Relaxed structures from a DFT study of these cases:
- S on Si's site with added H near the interface of HfO2/SiO2 on Si0.75Ge0.25(001) strained to Si
- S on Si's site near the interface of HfO2/SiO2 on Si0.75Ge0.25(001) strained to Si

They can include metastable forms and reference structures, such as a clean host or a free molecule. Learned potentials proposed many of the starting structures, and made any amorphous part.

A periodic cell (Ge22H4Hf33O130SSi99, charge +1, net moment 1 μB), relaxed in r2SCAN:
289
Lattice="10.8885 0 0 0 10.8885 0 1.0626 -0.3853 38.1647" pbc="T T T"
O 2.824 2.793 0.092
O 8.293 8.162 0.139
Si 4.033 3.888 0.212
Si 9.463 9.293 0.191
Si 1.578 1.772 0.32
Si 1.984 7.079 0.284
Si 4.054 9.414 0.272
Si 7.191 7.001 0.393
Si 7.489 1.826 0.479
Si 9.13 3.596 0.48
Ge 2.812 0.082 1.536
Si 0.229 8.16 1.49
Si 8.504 0.075 1.627
Si 5.661 2.804 1.596
Si 3.058 5.531 1.632
Ge 5.572 8.202 1.62
Ge 8.288 5.412 1.729
Ge 0.051 2.775 1.759
Si 4.278 1.407 2.925
Ge 1.54 4.236 2.985
Si 9.793 6.815 2.952
Si 1.502 9.545 2.961
Ge 7.003 9.639 2.956
Si 6.894 4.119 3.126
Si 4.318 6.832 3.103
Si 9.75 1.317 3.17
Ge 2.91 2.761 4.348
Ge 8.385 8.185 4.337
Si 5.599 0.075 4.354
Si 8.321 2.737 4.412
Si 0.184 5.531 4.422
Si 2.894 8.226 4.36
Si 0.241 -0.024 4.464
Si 5.634 5.503 4.51
Si 6.964 1.387 5.747
Si 1.549 6.874 5.743
Si 4.266 9.592 5.743
Si 1.563 1.394 5.799
Si 4.242 4.127 5.773
Si 9.703 4.122 5.756
Si 7.024 6.867 5.821
Si 9.724 9.539 5.77
Ge 8.342 0.023 7.14
Ge 5.596 2.735 7.131
Si 11.049 2.755 7.139
Ge 2.889 5.5 7.148
Si 5.64 8.259 7.142
Si 2.949 0.069 7.157
Si 8.392 5.496 7.159
Ge 11.052 8.164 7.162
Si 9.713 1.385 8.54
Si 1.5 4.12 8.51
Ge 6.978 4.14 8.525
Si 4.299 6.877 8.492
Ge 1.549 9.591 8.529
Si 4.278 1.397 8.579
Si 9.704 6.817 8.591
Si 6.995 9.573 8.582
Si 11.034 0.021 9.921
Si 2.895 2.804 9.855
Si 5.621 5.54 9.876
Si 11.08 5.461 9.933
Ge 2.943 8.192 9.933
Si 8.345 8.195 9.947
Si 5.655 0.063 9.968
Ge 8.327 2.73 9.968
Si 4.148 4.298 11.147
Si 1.582 1.385 11.156
Si 9.718 4.107 11.281
Si 1.539 6.827 11.305
Si 6.971 6.827 11.286
Si 4.353 9.554 11.294
Si 7.067 1.29 11.445
Si 9.694 9.545 11.35
Si 2.973 0.079 12.488
Ge 11.064 2.643 12.552
Ge 8.321 5.441 12.675
Si 2.945 5.559 12.678
Si 11.091 8.184 12.675
Ge 5.667 8.177 12.754
Si 8.363 -0.069 12.857
S 5.84 2.574 12.945
Ge 1.566 4.08 13.866
Si 1.69 9.591 13.862
Si 9.807 1.292 14.084
Si 9.753 6.81 14.075
Ge 4.288 1.203 14.17
Si 7.052 4.037 14.214
Si 4.226 6.879 14.178
Ge 7.047 9.447 14.375
Si 2.651 2.562 15.247
Si 0.597 0.161 15.296
Si 10.938 5.194 15.253
Si 8.77 2.904 15.38
Si 5.793 5.692 15.448
Si 3.256 8.717 15.382
Si 5.103 10.286 15.511
Si 8.256 7.746 15.629
O 1.653 1.352 15.695
O 9.85 4.069 15.818
O 7.096 6.609 15.817
H 0.818 5.817 16.349
O 3.055 3.336 16.597
O 8.221 2.135 16.704
O 11.218 10.25 16.7
O 2.446 8.602 16.826
H 5.327 -0.125 16.903
O 5.087 5.395 16.878
O 8.861 8.008 17.127
Si 1.266 9.345 17.697
O 6.503 3.557 17.978
Si 7.867 2.702 18.19
Si 2.598 3.363 18.159
O 10.043 5.883 18.161
O 1.078 3.962 18.261
Si 5.329 4.63 18.287
Si 9.767 7.465 18.38
O 11.184 8.245 18.367
O 2.68 1.864 18.723
O 9.237 3.449 18.67
O 3.853 4.176 18.815
Si 10.51 4.475 18.844
O 1.968 10.239 18.84
O 7.4 1.519 19.155
O 5.972 5.552 19.443
Si 2.07 0.733 19.697
O 8.985 7.712 19.796
O 0.569 1.256 20.048
O 6.656 10.063 20.144
Si 7.521 0.535 20.427
O 10.733 4.738 20.404
O 9.124 0.261 20.563
O 2.937 0.555 21.035
Si 6.393 5.182 20.974
Si 10.381 1.023 21.212
O 7.833 4.514 21.229
Si 9.19 7.982 21.393
Hf 5.99 8.8 21.493
O 5.282 4.153 21.59
O 6.39 6.659 21.66
O 10.372 8.941 21.718
O 7.085 1.189 21.825
O 3.246 5.744 21.817
O 10.025 2.409 22.049
Hf 9.709 4.452 22.014
O 4.137 8.217 22.011
O 9.314 6.572 22.243
O 7.858 8.573 22.221
O 2.858 3.124 22.318
O 1.542 7.683 22.304
Si 3.886 4.355 22.351
O 11.019 0.264 22.494
Si 3.008 7.175 22.521
O 5.369 10.279 22.745
Hf 3.153 1.022 22.957
O 11.289 4.805 23.308
Hf 0.685 9.219 23.279
O 2.573 9.942 23.444
Hf 7.578 6.64 23.503
Hf 6.574 0.838 23.715
O 4.903 1.955 23.751
O 1.583 1.8 23.882
O 3.833 4.593 24.006
O 6.466 5.008 23.971
Hf 10.429 1.525 24.122
O 8.856 4.856 24.107
O 8.404 1.977 24.167
O 3.343 7.203 24.196
O 5.871 7.618 24.184
Hf 1.841 3.816 24.335
Hf 4.423 9.191 24.296
O 11.457 7.816 24.814
Hf 10.425 6.022 24.9
O 10.629 10.588 24.892
O 8.728 7.448 24.95
Hf 5.032 5.918 25.138
O 6.21 10.137 25.059
O 3.706 0.327 25.209
Hf 7.494 3.6 25.171
O 10.995 3.061 25.414
O 1.375 5.468 25.627
O 6.578 1.663 25.713
Hf 4.537 2.192 25.888
O 2.71 2.998 26.056
O 5.579 4.005 26.078
Hf 2.148 7.307 26.17
O 3.706 8.763 26.192
O 6.692 6.263 26.472
O 3.753 6.016 26.662
O 8.591 9.761 26.683
O 9.783 5.984 26.77
Hf 6.806 -0.258 26.928
Hf 8.289 7.579 26.947
Hf 10.51 10.411 26.95
O 1.444 0.766 27.005
O 1.269 9.109 27.025
O 7.987 3.75 27.061
Hf 3.006 10.465 27.065
O 9.913 1.444 27.188
Hf 0.927 2.705 27.317
O 4.681 0.874 27.509
O 6.488 8.798 27.717
Hf 6.5 4.908 28.046
O 1.934 6.892 28.227
O 9.963 7.935 28.179
O 7.257 1.122 28.354
O 10.379 3.904 28.36
Hf 8.866 2.486 28.535
O 2.233 3.777 28.476
O 4.896 3.651 28.596
Hf 3.368 5.459 28.648
O 8.011 6.165 28.703
Hf 9.944 5.844 28.911
O 5.214 6.373 29.003
O 2.757 9.712 29.022
O 10.608 10.324 29.031
Hf 0.823 8.502 29.135
Hf 5.587 1.872 29.361
O 0.911 1.856 29.502
Hf 5.755 8.313 29.548
O 7.287 3.462 29.557
O 5.397 10.469 29.811
O 3.719 1.497 30.053
O 11.057 6.928 30.273
O 9.265 1.874 30.431
Hf 2.343 2.957 30.357
O 2.894 5.101 30.535
O 7.371 8.194 30.526
Hf 10.886 0.481 30.742
Hf 3.595 10.351 30.673
O 9.523 4.661 30.89
O 4.388 8.457 31.044
O 0.906 9.354 31.043
O 5.838 2.497 31.392
Hf 7.914 3.236 31.548
O 1.934 0.851 31.756
O 1.039 3.681 31.806
Si 10.561 4.498 32.108
Si 7.696 8.397 32.095
O 3.485 3.371 32.227
O 7.058 4.922 32.225
Hf 11.148 7.86 32.294
O 9.866 0.086 32.434
O 2.376 7.204 32.415
O 9.156 7.835 32.366
O 7.445 9.945 32.467
Hf 2.498 5.177 32.61
Si 4.817 2.593 32.666
O 7.79 1.701 32.788
O 11.217 5.806 32.779
O 6.481 7.584 32.909
O 3.199 9.831 32.854
O 4.249 1.111 33.045
Si 8.392 0.239 33.075
Si 2.735 0.469 33.143
O 4.705 5.934 33.093
Hf 4.038 7.944 33.111
O 9.736 3.581 33.207
Si 6.355 5.93 33.237
O 5.425 3.317 33.998
O 11.187 8.716 34.087
O 1.909 0.777 34.461
O 2.417 5.182 34.577
O 8.244 0.058 34.702
O 7.166 5.832 34.654
Si 9.958 3.431 34.865
O 3.399 7.598 34.973
O 11.485 2.882 35.209
O 8.768 2.504 35.416
O 9.62 4.909 35.414
O 9.242 7.466 35.399
O 3.468 2.542 35.484
Si 5.094 2.797 35.521
Si 10.742 8.133 35.513
Si 1.935 1.962 35.574
Si 8.471 6.056 35.603
Si 2.419 6.437 35.591
Si 7.784 1.236 35.703
O 6.172 1.565 35.669
O 11.803 6.972 35.89
O 5.425 3.797 36.775
O 10.797 9.214 36.763
O 1.837 1.278 37.044
O 2.832 5.866 37.066
O 7.858 5.984 37.111
O 8.104 0.774 37.214
H 5.772 9.605 37.235
H 10.7 3.656 37.334
O 3.999 7.934 37.97

A periodic cell (Ge22H4Hf33O130SSi99, charge +2), relaxed in r2SCAN:
289
Lattice="10.8885 0 0 0 10.8885 0 1.0626 -0.3853 38.1647" pbc="T T T"
O 2.84 2.782 0.118
Si 4.049 3.877 0.209
O 8.307 8.154 0.165
Si 9.477 9.284 0.186
Si 1.589 1.763 0.315
Si 1.999 7.069 0.272
Si 4.071 9.407 0.265
Si 7.204 6.991 0.387
Si 7.504 1.819 0.467
Si 9.146 3.589 0.471
Ge 2.826 0.072 1.535
Si 0.246 8.15 1.489
Si 8.518 0.071 1.625
Si 5.68 2.791 1.603
Si 3.073 5.524 1.629
Ge 5.585 8.194 1.621
Ge 8.301 5.398 1.728
Ge 0.061 2.766 1.759
Si 4.292 1.39 2.924
Si 9.805 6.805 2.945
Ge 7.017 9.633 2.949
Ge 1.555 4.228 2.976
Si 1.517 9.535 2.959
Si 6.916 4.107 3.132
Si 4.333 6.823 3.101
Si 9.763 1.308 3.169
Ge 2.924 2.752 4.343
Ge 8.4 8.178 4.331
Si 5.611 0.056 4.363
Si 8.346 2.727 4.423
Si 0.197 5.517 4.421
Si 2.91 8.215 4.361
Si 0.255 -0.034 4.461
Si 5.65 5.493 4.508
Si 6.978 1.375 5.742
Si 1.56 6.865 5.738
Si 1.583 1.38 5.792
Si 4.257 4.115 5.764
Si 9.736 4.111 5.771
Si 7.044 6.855 5.815
Si 9.737 9.53 5.764
Si 4.282 9.564 5.757
Ge 8.354 0.013 7.132
Ge 5.607 2.727 7.125
Ge 2.903 5.487 7.143
Si 2.959 0.051 7.154
Si 0.204 2.74 7.158
Si 8.415 5.491 7.157
Si 5.66 8.221 7.162
Ge 11.065 8.154 7.159
Si 9.724 1.377 8.529
Si 1.534 4.129 8.535
Ge 6.991 4.134 8.508
Si 4.292 6.846 8.515
Ge 1.553 9.584 8.528
Si 4.29 1.385 8.565
Si 9.717 6.816 8.593
Si 7.009 9.565 8.574
Si 5.65 0.045 9.947
Si 11.031 0.013 9.914
Ge 8.349 2.741 9.944
Si 2.93 2.777 9.889
Si 5.652 5.512 9.91
Si 11.09 5.457 9.941
Ge 2.95 8.19 9.938
Si 8.358 8.199 9.943
Si 1.564 1.38 11.156
Si 4.215 4.241 11.226
Si 9.717 4.111 11.284
Si 1.564 6.808 11.304
Si 6.983 6.849 11.291
Si 4.354 9.556 11.296
Si 7.055 1.309 11.386
Si 9.695 9.548 11.352
Si 2.95 0.071 12.476
Ge 11.053 2.643 12.555
Si 2.966 5.542 12.731
Ge 8.333 5.468 12.671
Si 11.105 8.176 12.679
Si 8.342 -0.048 12.85
S 5.728 2.701 12.794
Ge 5.67 8.191 12.76
Ge 1.522 4.093 13.883
Si 1.669 9.604 13.865
Ge 4.226 1.236 14.141
Si 9.784 1.306 14.085
Si 9.742 6.843 14.079
Si 7.001 4.092 14.167
Si 4.223 6.924 14.198
Ge 7.033 9.475 14.38
Si 0.568 0.168 15.305
Si 2.611 2.586 15.264
Si 10.888 5.212 15.261
Si 8.705 2.91 15.355
Si 3.242 8.764 15.392
Si 5.772 5.728 15.466
Si 5.091 10.344 15.496
Si 8.246 7.773 15.642
O 1.635 1.353 15.69
O 9.766 4.098 15.769
O 7.098 6.62 15.801
H 0.778 5.802 16.365
O 3.039 3.346 16.604
O 8.151 2.155 16.674
O 11.194 10.25 16.697
O 2.437 8.631 16.826
H 5.321 -0.039 16.876
O 5.078 5.412 16.887
O 8.853 8.027 17.129
Si 1.249 9.358 17.709
O 6.455 3.549 17.984
O 10.018 5.889 18.148
Si 7.829 2.705 18.184
Si 2.57 3.379 18.172
O 1.044 3.968 18.237
Si 5.304 4.643 18.304
Si 9.754 7.47 18.391
O 11.176 8.243 18.36
O 9.207 3.455 18.627
O 2.662 1.881 18.727
O 3.817 4.21 18.815
Si 10.478 4.478 18.84
O 1.95 10.261 18.835
O 7.389 1.505 19.134
O 5.963 5.562 19.445
Si 2.055 0.749 19.71
O 8.972 7.721 19.796
O 11.441 1.267 20.05
O 6.644 10.061 20.138
Si 7.507 0.534 20.424
O 10.707 4.732 20.393
O 9.112 0.267 20.554
O 2.928 0.56 21.036
Si 6.391 5.188 20.979
Si 10.364 1.028 21.216
O 7.829 4.512 21.213
Si 9.182 7.99 21.399
Hf 5.981 8.805 21.502
O 5.276 4.158 21.583
O 6.393 6.665 21.66
O 10.373 8.943 21.705
O 7.07 1.195 21.816
O 3.239 5.746 21.813
O 10.012 2.415 22.048
Hf 9.697 4.454 22.024
O 4.129 8.217 21.994
O 9.304 6.576 22.237
O 7.856 8.585 22.225
O 2.856 3.125 22.316
O 1.536 7.685 22.3
Si 3.881 4.358 22.35
O 11.001 0.266 22.495
Si 3.003 7.178 22.517
O 5.356 10.288 22.745
Hf 3.152 1.025 22.965
O 11.286 4.808 23.302
Hf 0.68 9.22 23.277
O 2.566 9.944 23.441
Hf 7.574 6.65 23.509
Hf 6.569 0.843 23.714
O 4.899 1.961 23.753
O 1.576 1.802 23.878
O 3.829 4.598 24.003
O 6.463 5.015 23.965
Hf 10.422 1.526 24.128
O 8.852 4.86 24.102
O 8.398 1.98 24.162
O 3.341 7.21 24.191
O 5.866 7.627 24.178
Hf 1.837 3.818 24.333
Hf 4.416 9.197 24.301
O 11.455 7.817 24.812
Hf 10.424 6.023 24.901
O 10.628 10.588 24.892
O 8.73 7.452 24.951
Hf 5.028 5.922 25.134
O 6.207 10.142 25.056
O 3.701 0.33 25.205
Hf 7.488 3.603 25.17
O 10.991 3.067 25.412
O 1.374 5.47 25.624
O 6.574 1.666 25.712
Hf 4.534 2.197 25.891
O 2.706 3 26.052
O 5.575 4.009 26.073
Hf 2.145 7.309 26.168
O 3.704 8.765 26.193
O 6.692 6.264 26.467
O 3.751 6.019 26.66
O 8.59 9.762 26.682
O 9.782 5.983 26.77
Hf 6.804 -0.26 26.926
Hf 8.288 7.581 26.948
Hf 10.508 10.412 26.949
O 1.442 0.768 27.005
O 1.266 9.109 27.024
O 7.984 3.749 27.059
Hf 3.003 10.467 27.066
O 9.911 1.446 27.183
Hf 0.925 2.707 27.315
O 4.679 0.873 27.508
O 6.49 8.795 27.715
Hf 6.497 4.909 28.042
O 1.929 6.89 28.225
O 9.961 7.934 28.181
O 7.255 1.12 28.352
O 10.377 3.903 28.361
Hf 8.863 2.485 28.531
O 2.232 3.776 28.475
O 4.895 3.647 28.59
Hf 3.364 5.46 28.644
O 8.009 6.164 28.701
Hf 9.942 5.844 28.91
O 5.212 6.371 29.001
O 2.754 9.709 29.02
O 10.607 10.324 29.031
Hf 0.821 8.502 29.132
Hf 5.587 1.87 29.356
O 0.911 1.856 29.505
Hf 5.758 8.309 29.546
O 7.285 3.461 29.556
O 5.395 10.461 29.806
O 3.721 1.493 30.056
O 11.055 6.929 30.276
O 9.261 1.871 30.43
Hf 2.345 2.954 30.355
O 2.896 5.101 30.534
O 7.374 8.191 30.528
Hf 10.886 0.48 30.739
Hf 3.595 10.346 30.669
O 9.523 4.656 30.895
O 4.391 8.452 31.045
O 0.91 9.353 31.042
O 5.842 2.491 31.393
Hf 7.916 3.232 31.544
O 1.936 0.849 31.76
O 1.044 3.681 31.807
Si 10.565 4.495 32.108
Si 7.698 8.398 32.096
O 3.49 3.37 32.228
O 7.063 4.917 32.23
Hf 11.149 7.857 32.285
O 9.87 0.083 32.435
O 2.379 7.203 32.417
O 9.158 7.839 32.375
O 7.445 9.947 32.468
Hf 2.501 5.176 32.603
Si 4.821 2.591 32.664
O 7.796 1.704 32.8
O 11.219 5.804 32.781
O 6.485 7.583 32.912
O 3.206 9.829 32.856
Si 8.395 0.238 33.072
Si 2.74 0.467 33.142
O 4.252 1.114 33.058
O 4.71 5.932 33.096
Hf 4.044 7.942 33.105
O 9.748 3.576 33.214
Si 6.359 5.93 33.236
O 5.429 3.315 34
O 11.199 8.707 34.089
O 1.918 0.773 34.466
O 2.417 5.175 34.576
O 8.253 0.051 34.702
O 7.172 5.831 34.657
Si 9.966 3.426 34.865
O 3.407 7.595 34.977
O 11.492 2.88 35.224
O 8.783 2.498 35.432
O 9.627 4.902 35.425
O 9.253 7.461 35.413
O 3.477 2.539 35.505
Si 5.103 2.791 35.517
Si 10.755 8.124 35.51
Si 1.943 1.96 35.572
Si 8.479 6.05 35.597
Si 2.428 6.432 35.583
Si 7.794 1.232 35.697
O 6.181 1.562 35.676
O 11.816 6.969 35.91
O 5.437 3.787 36.781
O 10.804 9.208 36.767
O 1.845 1.274 37.049
O 2.847 5.855 37.063
O 7.867 5.978 37.113
O 8.107 0.764 37.215
H 5.792 9.6 37.233
H 10.73 3.666 37.338
O 4.013 7.928 37.976

A periodic cell (Ge22H4Hf33O130SSi99), relaxed in r2SCAN:
289
Lattice="10.8885 0 0 0 10.8885 0 1.0626 -0.3853 38.1647" pbc="T T T"
O 2.816 2.802 0.068
O 8.287 8.168 0.117
Si 4.025 3.896 0.214
Si 9.456 9.3 0.195
Si 1.575 1.778 0.325
Si 1.979 7.088 0.294
Si 4.049 9.419 0.278
Si 7.187 7.009 0.398
Si 7.483 1.833 0.486
Si 9.125 3.601 0.485
Ge 2.809 0.089 1.54
Si 0.222 8.17 1.494
Si 8.496 0.081 1.632
Si 5.652 2.814 1.591
Si 3.051 5.537 1.637
Ge 5.568 8.209 1.626
Ge 8.286 5.421 1.73
Ge 0.049 2.783 1.763
Si 4.274 1.42 2.926
Ge 1.537 4.243 2.995
Si 9.788 6.825 2.958
Si 1.495 9.555 2.966
Ge 6.998 9.646 2.965
Si 6.885 4.127 3.122
Si 4.313 6.839 3.109
Si 9.744 1.324 3.172
Ge 8.381 8.193 4.346
Si 5.594 0.091 4.356
Si 8.311 2.746 4.41
Ge 2.91 2.769 4.358
Si 0.179 5.54 4.428
Si 2.888 8.235 4.365
Si 0.235 -0.014 4.47
Si 5.628 5.507 4.514
Si 4.26 9.611 5.741
Si 1.557 1.404 5.805
Si 6.96 1.398 5.756
Si 4.241 4.134 5.786
Si 9.69 4.131 5.754
Si 1.548 6.881 5.752
Si 7.016 6.874 5.824
Si 9.72 9.548 5.778
Ge 8.34 0.032 7.15
Ge 5.597 2.743 7.149
Si 11.039 2.769 7.133
Si 5.63 8.274 7.133
Si 2.947 0.083 7.164
Ge 2.885 5.509 7.159
Si 8.383 5.503 7.163
Ge 11.05 8.174 7.171
Si 9.714 1.398 8.547
Si 1.496 4.116 8.512
Ge 6.972 4.16 8.545
Si 4.308 6.89 8.491
Ge 1.55 9.601 8.537
Si 4.266 1.411 8.597
Si 9.699 6.822 8.595
Si 6.986 9.579 8.583
Si 11.04 0.035 9.932
Si 2.909 2.852 9.867
Si 5.577 5.536 9.883
Si 11.082 5.468 9.933
Ge 2.943 8.196 9.937
Si 5.657 0.072 9.973
Ge 8.321 2.734 9.976
Si 8.336 8.2 9.951
Si 1.607 1.399 11.152
Si 4.234 4.223 11.203
Si 9.723 4.109 11.282
Si 1.54 6.831 11.312
Si 6.961 6.814 11.272
Si 4.355 9.56 11.298
Si 7.076 1.282 11.446
Si 9.689 9.552 11.352
Si 2.993 0.093 12.503
Ge 11.078 2.645 12.55
Si 2.971 5.539 12.615
Ge 8.315 5.435 12.674
Si 11.089 8.19 12.669
Ge 5.668 8.165 12.751
Si 8.359 -0.061 12.853
S 5.872 2.542 13.015
Ge 1.603 4.08 13.846
Si 1.704 9.589 13.857
Si 9.815 1.286 14.073
Si 9.76 6.796 14.07
Ge 4.314 1.177 14.217
Si 7.082 4.028 14.241
Si 4.221 6.842 14.157
Ge 7.057 9.44 14.365
Si 2.663 2.547 15.238
Si 10.969 5.184 15.235
Si 0.607 0.162 15.284
Si 8.802 2.908 15.377
Si 5.811 5.683 15.434
Si 3.263 8.683 15.365
Si 5.108 10.242 15.521
Si 8.261 7.743 15.614
O 1.624 1.377 15.713
O 9.904 4.051 15.837
O 7.077 6.639 15.839
H 0.836 5.823 16.334
O 3.06 3.332 16.594
O 8.251 2.14 16.71
O 11.227 10.247 16.695
O 2.448 8.578 16.82
O 5.104 5.376 16.872
H 5.332 10.69 16.925
O 8.868 8.01 17.123
Si 1.276 9.335 17.677
O 6.505 3.534 18.01
Si 2.606 3.36 18.147
Si 7.884 2.697 18.185
O 10.053 5.887 18.168
O 1.087 3.958 18.274
Si 5.334 4.62 18.276
Si 9.774 7.471 18.366
O 11.188 8.253 18.378
O 2.688 1.865 18.728
O 9.24 3.455 18.694
O 3.858 4.172 18.817
Si 10.519 4.477 18.836
O 1.981 10.228 18.831
O 7.437 1.501 19.149
O 5.972 5.544 19.442
Si 2.074 0.723 19.678
O 8.993 7.711 19.796
O 0.569 1.24 20.04
O 6.662 10.058 20.146
Si 7.531 0.529 20.424
O 10.739 4.739 20.404
O 9.128 0.239 20.593
O 2.933 0.549 21.03
Si 6.389 5.171 20.966
Si 10.392 1.012 21.209
O 7.83 4.512 21.246
Si 9.192 7.973 21.389
Hf 5.993 8.787 21.479
O 5.281 4.143 21.593
O 6.381 6.647 21.663
O 10.363 8.937 21.74
O 7.082 1.19 21.818
O 3.246 5.74 21.82
O 10.034 2.399 22.049
Hf 9.713 4.445 21.999
O 4.14 8.214 22.03
O 9.318 6.565 22.245
O 7.853 8.557 22.217
O 2.851 3.122 22.319
Si 3.884 4.348 22.348
O 1.543 7.679 22.309
O 11.043 0.262 22.493
Si 3.008 7.169 22.526
O 5.382 10.265 22.739
Hf 3.146 1.017 22.944
O 11.287 4.798 23.31
Hf 0.687 9.216 23.282
O 2.578 9.938 23.446
Hf 7.576 6.625 23.494
Hf 6.574 0.833 23.703
O 4.899 1.943 23.742
O 1.588 1.798 23.89
O 3.833 4.583 24.006
O 6.464 4.996 23.976
Hf 10.431 1.523 24.114
O 8.854 4.85 24.112
O 8.406 1.971 24.165
O 3.341 7.193 24.202
O 5.872 7.605 24.191
Hf 1.841 3.812 24.335
Hf 4.429 9.181 24.289
O 11.456 7.813 24.819
Hf 10.423 6.019 24.895
O 8.722 7.441 24.947
O 10.626 10.587 24.891
Hf 5.031 5.91 25.14
O 6.211 10.132 25.055
O 3.708 0.322 25.213
Hf 7.496 3.593 25.17
O 10.994 3.055 25.415
O 1.372 5.465 25.628
O 6.576 1.658 25.706
Hf 4.534 2.186 25.878
O 2.71 2.996 26.059
O 5.579 3.998 26.084
Hf 2.148 7.302 26.17
O 3.706 8.758 26.189
O 6.689 6.261 26.477
O 3.752 6.01 26.664
O 8.591 9.758 26.681
O 9.781 5.983 26.768
Hf 6.807 -0.257 26.921
Hf 8.288 7.575 26.942
Hf 10.511 10.408 26.948
O 1.445 0.762 27.005
O 1.27 9.107 27.025
O 7.987 3.747 27.062
Hf 3.008 10.461 27.061
O 9.913 1.44 27.192
Hf 0.928 2.701 27.318
O 4.681 0.877 27.508
O 6.483 8.803 27.715
Hf 6.499 4.906 28.047
O 1.936 6.892 28.228
O 9.963 7.935 28.175
O 7.255 1.123 28.351
O 10.379 3.903 28.358
Hf 8.866 2.485 28.535
O 2.23 3.778 28.476
O 4.894 3.659 28.607
Hf 3.37 5.458 28.651
O 8.012 6.164 28.702
Hf 9.944 5.844 28.91
O 5.214 6.377 29.005
O 2.758 9.711 29.023
O 10.607 10.323 29.03
Hf 0.823 8.501 29.135
Hf 5.585 1.872 29.361
O 0.91 1.856 29.5
Hf 5.751 8.317 29.547
O 7.287 3.461 29.557
O 5.397 10.476 29.815
O 3.715 1.499 30.049
O 11.057 6.927 30.269
O 9.265 1.874 30.429
Hf 2.34 2.959 30.358
O 2.89 5.102 30.536
O 7.368 8.198 30.522
Hf 10.884 0.48 30.742
Hf 3.594 10.355 30.676
O 9.522 4.662 30.886
O 4.386 8.462 31.043
O 0.904 9.353 31.042
O 5.834 2.5 31.39
Hf 7.913 3.239 31.55
O 1.931 0.851 31.753
O 1.035 3.68 31.807
Si 10.558 4.499 32.107
Si 7.694 8.397 32.093
O 3.482 3.371 32.226
O 7.053 4.924 32.219
Hf 11.147 7.862 32.299
O 9.863 0.087 32.432
O 2.375 7.205 32.413
O 9.155 7.833 32.356
O 7.446 9.944 32.467
Hf 2.495 5.177 32.616
Si 4.815 2.594 32.666
O 7.786 1.698 32.778
O 11.216 5.806 32.776
O 6.479 7.584 32.904
O 3.193 9.831 32.852
O 4.246 1.109 33.034
Si 8.389 0.24 33.077
Si 2.731 0.47 33.143
O 4.703 5.936 33.091
Hf 4.035 7.945 33.115
O 9.728 3.585 33.203
Si 6.353 5.931 33.238
O 5.423 3.318 33.996
O 11.177 8.723 34.083
O 1.904 0.778 34.458
O 2.417 5.189 34.577
O 7.165 5.833 34.65
O 8.238 0.064 34.7
Si 9.952 3.434 34.867
O 3.394 7.602 34.969
O 11.48 2.884 35.197
O 8.757 2.51 35.403
O 9.616 4.915 35.406
O 9.236 7.471 35.385
O 3.462 2.545 35.467
Si 5.089 2.802 35.525
Si 10.734 8.141 35.515
Si 1.93 1.964 35.577
Si 8.467 6.061 35.607
Si 2.415 6.442 35.598
Si 7.779 1.24 35.708
O 6.166 1.567 35.663
O 11.796 6.975 35.873
O 5.419 3.806 36.768
O 10.794 9.219 36.759
O 1.833 1.28 37.041
O 2.823 5.875 37.069
O 7.853 5.991 37.108
O 8.105 0.781 37.212
H 5.764 9.607 37.236
H 10.685 3.648 37.329
O 3.996 7.937 37.964
